Within r²SCAN, a neutral Pb-on-Sn antisite in PbSnSe2 [R-3m] (28-atom cell, from the pure elements) (remark: doubtful: it includes the strain energy of another functional's geometry) is found to have a defect formation enthalpy ΔH_f of -0.5 eV.
Within PBEsol, a neutral hafnium-on-cobalt antisite in Hf2CoCu [P4/mmm, no. 123] (32-atom cell, from the pure elements) is found to have a defect formation enthalpy ΔH_f of 2.2 eV.
Neutral hydrogen in an interstitial position in defect chalcopyrite HgIn2Te4 (35-atom cell, from the pure elements) was studied in r²SCAN (remark: doubtful: it includes the strain energy of another functional's geometry), where its defect formation enthalpy ΔH_f equals 1.7 eV.
A neutral phosphorus-on-gallium antisite in InGaAl2P4 [Pm, no. 6] (32-atom cell, from the pure elements) was studied in PBEsol, where its defect formation enthalpy ΔH_f equals 2.4 eV.
Within PBE+D3(BJ), a neutral vacancy on the tellurium sublattice (site 1 of 3) in Mo4S4SeTe3 [P3m1, no. 156] (36-atom cell, from the pure elements) is found to have a defect formation enthalpy ΔH_f of 2.1 eV.
A neutral germanium-on-tellurium antisite in a sheet of gallium germanium telluride (GaGeTe) (24-atom cell, from the pure elements) was studied in MS2 (remark: doubtful: it includes the strain energy of another functional's geometry), where its defect formation enthalpy ΔH_f equals 1.9 eV.
A neutral vacancy on the aluminum sublattice in B3 aluminum phosphide (54-atom cell, P-rich) was studied in PBEsol (remark: doubtful), where its defect formation enthalpy ΔH_f equals 3.8 eV.
A neutral vacancy on the silicon sublattice in ordered TiSi0.5Ge0.5 [Pmmm, no. 47] (32-atom cell, from the pure elements) was studied in PBE (remark: doubtful: it includes the strain energy of another functional's geometry), where its defect formation enthalpy ΔH_f equals 1.6 eV.
A neutral vacancy on the germanium sublattice in GeSi2N4 [Imma, no. 74] (28-atom cell, from the pure elements) was studied in PBEsol, where its defect formation enthalpy ΔH_f equals 7.1 eV.
Within r²SCAN+rVV10, a neutral vacancy on the iron sublattice (site 3 of 3) in Fe7Ru [P-6m2, no. 187] (24-atom cell, Ru-rich) (remark: doubtful: it includes the strain energy of another functional's geometry) is found to have a defect formation enthalpy ΔH_f of -1.9 eV.
Neutral hydrogen in an interstitial position in SrAgAs [P6_3/mmc, no. 194] (24-atom cell, from the pure elements) was studied in BLYP (remark: doubtful: it includes the strain energy of another functional's geometry), where its defect formation enthalpy ΔH_f equals 0.9 eV.
A neutral vacancy on the tantalum sublattice (next to 4 Mo, 8 Ta and 2 W) in Ta3WMo2 [Amm2, no. 38] (24-atom cell, from the pure elements) was studied in PET-OMAD-S (machine-learned potential), where its defect formation enthalpy ΔH_f equals 3.3 eV.
Within PBE, a neutral vacancy on the nickel sublattice in CuAl2-type Zr2Ni (24-atom cell, Ni-rich) is found to have a defect formation enthalpy ΔH_f of 1.9 eV.
A neutral vacancy on the carbon sublattice (site 1 of 7) in Si8C7Ge [Pm, no. 6] (32-atom cell, from the pure elements) was studied in PBE, where its defect formation enthalpy ΔH_f equals 2.6 eV.
A neutral vacancy on the oxygen sublattice (3-fold site) in alpha-magnesium sulfate (36-atom cell, from the pure elements) was studied in PBEsol, where its defect formation enthalpy ΔH_f equals 3.6 eV.
A neutral silicon-on-tin antisite in HfSnSi2O8 [I-4m2, no. 119] (48-atom cell, from the pure elements) was studied in SevenNet-l3i5+D3(BJ) (machine-learned potential), where its defect formation enthalpy ΔH_f equals -0.3 eV.